Simulation summary

WC predicts that Al3ScO6 [Cm] (+1.2% isotropic strain within the (100) plane) (remark: doubtful) has a CBM effective mass of 0.97 m_e.

r²SCAN predicts that GeHf3O8 [P2/m] has a CBM effective mass of 0.55 m_e.

r2SCAN+rVV10 predicts that TaGaAs2Br2 [Pm] (remark: doubtful) has a CBM effective mass of 1.26 m_e.

MS2 predicts that PbSb2O6-type SrSb2O6 [P-31m] has a CBM effective mass of 0.40 m_e.

GGA-PBE gives GeSiO4 [Pc] (ε_[010] = +1.5%, uniaxial) a CBM effective mass of 0.63 m_e.

GFN1-xTB (tight binding) predicts that TiGeSi4N8 [F-43m] (remark: doubtful) has a CBM effective mass of 6.49 m_e.

GGA-PBEsol predicts that Nb2ZnCdS7 [C2] (-1.5% isotropic strain within the (001) plane) (remark: doubtful) has a CBM effective mass of 1.30 m_e.

r2SCAN+D4 gives HgZnS2 [P-4m2] (keeping the CdHgS2 lattice) a CBM effective mass of 0.08 m_e.

RPBE predicts that LiNbO3-type MgSiO3 (-2.4% isotropic strain within the (0001) plane) has a CBM effective mass of 0.46 m_e.

GLLB-SC predicts that Hf2SSe3 [P3m1] (ε_[11-20] = +2.4%, uniaxial) has a CBM effective mass of 0.50 m_e.

rVV10 gives beta-MgCl2 [P-3m1] (+0.5% biaxial strain in the (0001) plane) a CBM effective mass of 0.36 m_e.

GGA-PBEsol gives Ti2HfBa3O9 [Amm2] (ε_[001] = -2.4%, uniaxial) a CBM effective mass of 1.51 m_e.

r²SCAN gives Ga5PAs4 [R3m] (+0.5% isotropic strain within the (0001) plane) a CBM effective mass of 0.08 m_e.

PBE+D3(BJ) gives Mg3H4O5 [P-3m1] (ε_[1-100] = +0.8%, uniaxial) a CBM effective mass of 0.42 m_e.

Experimentally, unstrained WO3 (P21/c) has an electron mass of 0.9 m_e (298 K, approximate value). GGA-PBEsol gives gamma-WO3 (+2% isotropic strain within the (001) plane) (remark: doubtful) a CBM effective mass of 0.33 m_e.

optB88-vdW gives Sc2Ge2Se5 [P-3m1] a CBM effective mass of 0.28 m_e.

r2SCAN+rVV10 predicts that B2NAs [P-6m2] has a CBM effective mass of 0.12 m_e.

SCAN predicts that chalcopyrite MgSiN2 (uniaxial strain ∥ [001]: +1%, transverse dimensions constant) (remark: doubtful: the differences between the cells may be largely numerical noise or rounding) has a CBM effective mass of 0.42 m_e.

r²SCAN predicts that VCaAsO6 [Cm] (+1% isotropic strain within the (001) plane) (remark: doubtful) has a CBM effective mass of 4.78 m_e.

GGA-PBE predicts that Ge3SSeTe [P3m1] (remark: doubtful: the gap is so narrow that the bands may be inverted) has a CBM effective mass of 0.12 m_e.

GGA-PBE predicts that Ti2Ni2N3F3 [R3] (remark: doubtful: the gap is so narrow that the bands may be inverted) has a CBM effective mass of 1.74 m_e.

GGA-PBE predicts that HfTiPb2O6 [P4/mmm] has a CBM effective mass of 0.28 m_e.

r²SCAN predicts that CsLiZnF4 [P4/mmm] (at 2 GPa) has a CBM effective mass of 0.55 m_e.

PBE+D3(BJ) gives AuLiClI [Pmm2] a CBM effective mass of 0.28 m_e.